Simulation summary

amorphous MoO₃ with 4.1 × 10¹⁴ OH/cm² (model of Mo native oxide), reaction O-H* + HfCp(OMe)3 → O-Hf(OMe)3* + CpH (HfCp(OMe)3 = (cyclopentadienyl)trimethoxohafnium), supercell area of 1.46 nm²; optB88-vdW//r²SCAN+rVV10 (remark: r2SCAN+rVV10 missed its lab check on barriers; one patch of a glass that a learned potential made); transition-state energy (relative to the separated reactants): -1.18 eV
non-crystalline In–Ga–Zn oxide with [In]:[Ga]:[Zn] = 4:2:3, In atom (bonded to 5 O; 2.97 Å from the defect) at an O vacancy (charge +2; the missing O was bonded to 1 In, 1 Ga and 1 Zn; nearest metals Zn at 2.1 Å, Ga at 2.4 Å, In at 2.5 Å, In at 3.0 Å and Zn at 3.0 Å); r2SCAN (remark: not checked against measurements; a learned potential made the glass; without the cell's charged background, about 0.2 eV higher per unit of positive charge; with the core hole its sign may differ); initial-state In 1s binding-energy shift (relative to its element's mean in the defect-free film): -0.22 eV; initial-state In 1s binding-energy shift (relative to the same atom without the defect): 0.12 eV
non-crystalline HfO₂ with an areal fluorine density of 6.7 atoms nm⁻², (dimethylamino)trimethylsilane adsorbed, supercell area of 1.19 nm²; r²SCAN+rVV10 (remark: one patch of a glass that a learned potential made; the slab has a lower form); change in the cell's dipole moment on adsorption (positive if its positive end points outward): 0.58 e Å; zero-point correction to the adsorption energy: 0.10 eV; harmonic entropy of adsorption (250 °C, 1 bar): -216 J/(mol K)
clean (110) face of SnO₂ in the tetragonal rutile structure, etch step Cl2(g) → Cl (on 1 O) + Cl (on 1 Sn) (Cl2 breaking its Cl-Cl bond), in-plane cell area of 1.29 nm²; HSE06-D3(BJ)//r²SCAN+rVV10 (remark: not checked against measurements; sensitive to the slab's thickness); adsorption energy before reaction (negative if bound): -0.71 eV; reaction energy (from the separated reactants to the product): -1.44 eV
2H-aluminum nitride, interstitial chlorine atom, direction-averaged, q = +1, n_def = 1e20 cm⁻³, carrier-phonon scattering not included; r²SCAN + T-matrix and Boltzmann transport (remark: this method missed its lab check on dopants that give free carriers; the defect's scattering is probably a little low); lattice thermal conductivity at 300 K (with only the defect's force-constant change, as if it had no mass): 159 W/(m K)
step in which adsorbed IrCl₃ and adsorbed Si react to give adsorbed IrCl₂ and adsorbed SiCl on Ir(111); harmonic transition-state theory on rev-vdW-DF2 (remark: this method missed its lab check on barriers; a bond is so stretched that an adsorbate may be little more than its pieces; the barrier may be too low, as DFT didn't follow the whole path); log10 of the backward rate constant in s⁻¹ (300 °C, per site at unit coverages): 3.9
C–H bond scission in adsorbed ethylcyclopentadienyl to give cyclo[C(CHCH₃)CHCHCHCH]* + H* on Co(0001); rev-vdW-DF2 (remark: this method missed its lab check); activation barrier from the adsorbed reactant: 0.44 eV
bare (010) surface of NiSi (space group Pnma, b < a and b < c), Cl atom (bonded to Mo, and to Si of the surface; one of 2 alike) of intact adsorbed MoOCl4, adsorbed at an areal density of 0.89/nm²; RPBE ΔSCF on r²SCAN+rVV10 geometries (remark: its lab check passed, but had no case like this; the thin slab distorts; the surface is metastable, as it has a lower form; at best metastable, as a reacted form is lower); core-level Cl 2p3/2 binding energy (from the Fermi level, calibrated to one measured line): 199.01 eV
rocksalt magnesium oxide, substitutional zinc on the magnesium site, BTE-RTA at 300 K, neutral defect density of 1e20 cm^-3; r²SCAN + T-matrix and Boltzmann transport (remark: this method missed its lab check); phonon frequency (below which 50% of the heat is carried): 6.8 THz; phonon mean free path (below which 50% of the heat is carried): 28 nm
O_i in a-In-Zn-O (In:Zn = 1:1), at a site where it rests at charge 0 as a peroxide ion, with O bonded to Zn at 2.08 Å, In at 2.18 Å, and O bonded to Zn at 1.96 Å, In at 2.19 Å, Zn at 2.36 Å, Fermi level at the conduction band minimum, against ½O2; HISS (remark: a learned potential made the glass; not checked against measurements, and a related check on crystals missed; a single hole may be bound too weakly; one site in one model); formation energy (charge -1): 0.58 eV
wurtzite GaN co-doped with Zn (8.33% of cation sites) and Hf (8.33% of cation sites), zero stress, one Ga₄₀Zn₄Hf₄N₄₈ SQS supercell, best unconstrained minimum-energy path found for switching 48 f.u.; r2SCAN (remark: not checked against measurements); switching barrier: 96.8 meV per formula unit
gas-phase DEA reaction MoO₂ClI + e⁻ → MoOClI⁻ + O; PBE0-D3(BJ)//ωB97X-D3(BJ) (remark: not checked against measurements); thermochemical threshold energy at 0 K: 3.74 eV